## PbSeO3 (P21/m), (001) surface, 19.2 Å film
PBEsol results
electron affinity (EA): 2.78 eV

## Bi3SbS2Se4 (Cm)
r²SCAN+D3(BJ) results
atomic volume: 27.5 Å^3/atom

## Rb2SnF6 (P-3m1, #164)
HSE06@PBE results
calculated electronic band gap: 7.59 eV

## Sn2SiGeO8 (Immm, #71)
LDA results
calculated maximum bandgap in the neighbourhood of the Fermi energy: 1.475 eV
calculated E_gap (HOMO-LUMO): 1.475 eV

## ordered GaAs0.8Sb0.2 (Cm, #8), (010) face, 4.1 Å film
HSE06@PBE results
calculated minimum direct energy gap: 2.224 eV

## MgPb (C2/m, #12), (100) face, 21.9 Å film
PBEsol results
remark: doubtful
density of states within about 0.2 eV of the Fermi energy: 0.375 states/eV per atom

## CoPd (P-6m2, #187), (11-20) face, 6.6 Å film
PBEsol results
work function Φ: 4.66 eV

## face-centered cubic Rh, (001) face, 5.7 Å film
LDA results
remark: doubtful: it includes the strain energy of another functional's geometry
E_surf: 2.96 J/m^2